Formula & Space group & Functional & Result \\
\hline
defect chalcopyrite CdAl2Te4 & I-4, #82 & r2SCAN+rVV10 & average volume per atom 32.3 Å³/atom \\
(331) cubic Co2AlGe surface & Fm-3m, #225 & DFT-r2SCAN & electron work function 4.46 eV \\
(100) cubic Zr6Co23 surface & Fm-3m, #225 & RPBE & adsorption energy of atomic oxygen at the GGA-RPBE level -2.548 eV \\
TiZn & Fd-3m & DFT-r2SCAN & B_0 119 GPa \\